Calculated properties

We ran HSE06 on CaVZnF6 (space group P312) (+3.6% biaxial strain in the (0001) plane, other dimensions held) and found that its magnetic moment is 0.33 μB per atom.

When PtSi2 (space group Cmce) is calculated with r²SCAN, the density is 8.989 g/cm³, the mean distance to the nearest neighbour is 2.438 Å, the lattice constant a is 11.14 Å, the lattice constant b is 5.779 Å, the lattice constant c is 5.770 Å and the mean distance from the Pt site to its 9 nearest neighbours is 2.567 Å.